DFT results

- diamond cubic Si in Fd-3m, Zn on Si's site next to a vacancy of Si, charge 0, atom: Zn with 6 Si at 2.75 Å, part of the defect: r²SCAN ΔSCF (remark: such values missed their lab check, which had only other elements; one k-point can split like atoms by about 0.3 eV; less sure, as charge may have moved towards the hole) Zn 2p core-level shift with respect to Zn_Si in the -2 charge state 1.43 eV, final-state component of the Zn 2p CLS (vs. Zn_Si with q = -2) 0.33 eV
- tetragonal rutile stannic oxide, F–vacancy defect pair ($\mathrm{F_{O}}$–$\mathrm{v_{Sn}}$), most stable configuration of each charge state: DD-r²SCAN (remark: not checked against measurements) relaxation volume (charge state -2, electron reservoir at the VBM) 7.2 Å³, relaxation volume for q = -2, E$_F$ at the CBM -10.0 Å³
- gas-phase dissociation GaH2(NMe2) → GaH(NMe2) + H: r²SCAN-D4//ωB97X-D3(BJ) (remark: not checked against measurements) dissociation energy at 0 K 3.37 eV
- gaseous Si(SiMe3)Cl2⁻, singlet, anion of: dichloro(trimethylsilyl)silicon: ωB97X-D3(BJ) r(Si-Si) 2.358 Å, Si(center)–Cl(ligand) distance 2.214 Å, Cl-Si-Cl angle (at the central atom) 99 degrees, Cl-Si-Si angle (at the central atom) 92 degrees